DFT results

According to r2SCAN molecular dynamics, the recoil ejection of SiHCl2 from the surface of dimerized Si₀.₅Ge₀.₅(100) (2×1) precovered with one H per dimer atom and loaded with an additional 4.9 HCl per nm² (SiHCl₂ recoiling as a unit along the outward normal, bound to the surface by 1 Si–Ge bond, its Si initially 2.42 Å below the uppermost atom, 1.22 nm² supercell at 0 K) (remark: not checked against measurements; may be off, as the trajectory didn't conserve energy well) has a kinetic energy left in the outward centre-of-mass motion of SiHCl₂ once free of the surface, estimated for a recoil of 2.918 eV of 0.09 eV.